First-principles data

Compound & Space group & Theory & Result & experiment \\
\hline
ThMo2Si2C & P4/mmm & DFT (r2SCAN) & calculated density 8.51 g/cm^3; energy above the convex hull of competing phases -49 meV per atom; cohesive energy 6.24 eV per atom; total DOS at the Fermi energy 0.41 per eV per atom & - \\
Al2VO5 & Cmcm & r2SCAN+U & calculated density 3.82 g/cm^3; energy above the convex hull of competing phases 41 meV per atom & - \\
tetragonal scheelite BiVO4 & I41/a & DFT (r2SCAN) & calculated density 7.06 g/cm^3; energy above the convex hull of competing phases -61 meV per atom; cohesive energy 5.17 eV per atom & BiVO4 (pucherite, Pbcn): density 6.57 g/cm³ (calculated from X-ray cell) \\
α-Mn2GeO4 & - & r2SCAN+U & calculated density 4.78 g/cm^3; energy above the convex hull of competing phases -23 meV per atom & density 4.79 g/cm³ (α, olivine type, X-ray density) \\
SrHg2Sn2 & C2/m & r2SCAN+rVV10 & calculated density 8.72 g/cm^3; energy above the convex hull of competing phases -17 meV per atom; cohesive energy 2.50 eV per atom; total DOS at the Fermi energy 0.20 per eV per atom & - \\
CuGa3P2Se2 & P-4m2 & r2SCAN+rVV10 & calculated density 4.91 g/cm^3; energy above the convex hull of competing phases 8 meV per atom; cohesive energy 3.74 eV per atom & - \\
TiV4W & F-43m & DFT (r2SCAN) & calculated density 8.44 g/cm^3; energy above the convex hull of competing phases 16 meV per atom; cohesive energy 5.24 eV per atom; total DOS at the Fermi energy 1.68 per eV per atom & - \\
RhAuBi4 & C2/m & r2SCAN+rVV10 & calculated density 12.16 g/cm^3; energy above the convex hull of competing phases 15 meV per atom; cohesive energy 3.41 eV per atom; total DOS at the Fermi energy 0.43 per eV per atom & - \\